Simulation summary

Cs3BiTe3 (P213), (210) surface
functional: r²SCAN+rVV10
remark: perhaps lowered by a distortion
surface energy: 0.2 J/m²

Se4Tl3V (100) (I-43m, no. 217)
functional: r²SCAN
surface energy: 0.2 J/m²

Li2Te (P63/mmc), (11-21) surface
functional: r²SCAN+rVV10
surface energy: 0.3 J/m²

HNOSn (001) (P2_1/m, no. 11)
functional: r²SCAN+rVV10
surface energy: 0.3 J/m²

CsNb3Se3 (P21/m), (10-1) surface
functional: r²SCAN
surface energy: 0.1 J/m²

Mn3N4Ni (211) (Pm-3m, no. 221)
functional: r²SCAN
surface energy: 1.8 J/m²

AsCdPd (001) (I4/mmm, no. 139)
functional: r²SCAN
surface energy: 0.7 J/m²

O12Si3W2 (110) (Cccm, no. 66)
functional: GGA-PBEsol
surface energy: 0.8 J/m²

Mg2Au (P6222), (11-21) surface
functional: r²SCAN
surface energy: 0.8 J/m²

BaHgP2Sn (110) (Cc, no. 9)
functional: r²SCAN
remark: may be polar
surface energy: 0.6 J/m²

ordered MgHg0.5Cd0.5ZnAs2 (110) (I4_1cd, no. 110)
functional: r²SCAN
surface energy: 0.6 J/m²

LiTi3C2O2 (R-3m), (0001) surface
functional: r²SCAN
surface energy: 1.0 J/m²

Sn6ON7 (R3m), (01-12) surface
functional: r²SCAN
surface energy: 0.9 J/m²

Cd2Te3Zn (101) (P4_2/mmc, no. 131)
functional: r²SCAN+rVV10
surface energy: 0.2 J/m²

ordered TlAgHg0.5Zn1.5As2Se6 (101) (C2, no. 5)
functional: r²SCAN
surface energy: 0.3 J/m²

hR24-WB3 (R-3m), (10-11) surface
functional: r²SCAN
surface energy: 2.9 J/m²

In5RbTe8 (411) (I-4m2, no. 119)
functional: r²SCAN+rVV10
remark: may be polar
surface energy: 0.4 J/m²

ZrSn2O6 (P42/mnm), (100) surface
functional: r²SCAN
surface energy: 1.4 J/m²

IrS3Sc (0001) (R-3, no. 148)
functional: r²SCAN
surface energy: 0.3 J/m²

N3ThV (110) (C2/c, no. 15)
functional: r²SCAN
surface energy: 1.2 J/m²

B4WY (110) (Cmmm, no. 65)
functional: r²SCAN+rVV10
surface energy: 3.0 J/m²

K4Sb10Sn6Zn7 (21-31) (R3m, no. 160)
functional: r²SCAN
remark: may be polar
surface energy: 0.5 J/m²

Bi4O11SrTa2Te (100) (Pmc2_1, no. 26)
functional: r²SCAN
surface energy: 0.4 J/m²

La3Ni3Si7 (010) (Amm2, no. 38), no spin
functional: r²SCAN
surface energy: 1.3 J/m²

KPtRb (001) (Pnma, no. 62)
functional: r²SCAN+rVV10
surface energy: 0.4 J/m²

AsGe5Te4 (112) (I4/mmm, no. 139)
functional: r²SCAN+rVV10
surface energy: 0.4 J/m²

MgO3Ti4 (01-18) (R-3m, no. 166)
functional: r²SCAN
surface energy: 1.7 J/m²

Cs4GaAlBi4 (Pnma), (310) surface
functional: r²SCAN
surface energy: 0.2 J/m²

CNZr2 (001) (I4_1/amd, no. 141)
functional: r²SCAN
surface energy: 1.6 J/m²

Ba4Bi2Te (211) (I-42d, no. 122)
functional: r²SCAN+rVV10
remark: perhaps lowered by a distortion
surface energy: 0.6 J/m²

Al10F36MgNiTl2 (01-15) (P3m1, no. 156)
functional: r²SCAN
surface energy: 0.8 J/m²

NiO8Pd3 (01-15) (R-3m, no. 166), no spin
functional: r²SCAN
remark: may be polar
surface energy: 1.7 J/m²